{"compound": "monoclinic Hf₃S₁₆Sn₄Zr", "space_group": "P2/m", "method": "PBEsol", "formation energy [eV per atom]": -0.95}
{"compound": "orthorhombic Al₄IrNiPt₂", "space_group": "Pmm2", "method": "PET-OMat-S (machine-learned potential)", "formation energy [eV per atom]": -0.85}
{"compound": "CoAuAl3", "space_group": "P3m1", "method": "LDA", "formation energy [eV per atom]": -0.54}
{"compound": "orthorhombic Al₂InP₃", "space_group": "Imm2", "method": "PET-OMAD-S (machine-learned potential)", "formation energy [eV per atom]": -0.44}
{"compound": "orthorhombic PdSSe", "space_group": "P2₁2₁2₁", "method": "PBE", "remark": "doubtful: it includes the strain energy of another functional's geometry", "formation energy [eV per atom]": -0.25}
{"compound": "hexagonal O₂RbSc", "space_group": "P6₃/mmc", "method": "PBE", "formation energy [eV per atom]": -2.65}
{"compound": "Pb3SSe2", "space_group": "Immm", "method": "LDA", "remark": "doubtful: it includes the strain energy of another functional's geometry", "formation energy [eV per atom]": -0.55}
{"compound": "rhombohedral SSeZr", "space_group": "R3m", "method": "PBE+D3(BJ)", "formation energy [eV per atom]": -1.34}
{"compound": "trigonal Ag₂IrMn₉N₃", "space_group": "P3̄m1", "method": "PBE", "formation energy [eV per atom]": -0.16}
{"compound": "monoclinic S₂Se₂SnZr", "space_group": "Pm", "method": "MACE-MPA-0 (machine-learned potential)", "remark": "doubtful: it includes the strain energy of another functional's geometry", "formation energy [eV per atom]": -0.84}
{"compound": "orthorhombic CoPtSi₂", "space_group": "Pmn2₁", "method": "PW91", "remark": "doubtful: it includes the strain energy of another functional's geometry", "formation energy [eV per atom]": -0.52}
{"compound": "Fe3Ni5", "space_group": "P2/m", "method": "LDA", "formation energy [eV per atom]": 0.00}
{"compound": "tetragonal AgAl₂Co", "space_group": "P4/mmm", "method": "PBE", "formation energy [eV per atom]": -0.33}
{"compound": "orthorhombic F₁₄GeSiTl₆", "space_group": "Cmmm", "method": "RPBE", "remark": "doubtful: it includes the strain energy of another functional's geometry", "formation energy [eV per atom]": -2.27}
{"compound": "cubic Co₇Si₆Zr₄", "space_group": "Im3̄m", "method": "PET-OMat-S (machine-learned potential)", "formation energy [eV per atom]": -0.78}
{"compound": "orthorhombic AsGaIn₄Sb₄", "space_group": "Imm2", "method": "r²SCAN", "formation energy [eV per atom]": -0.24}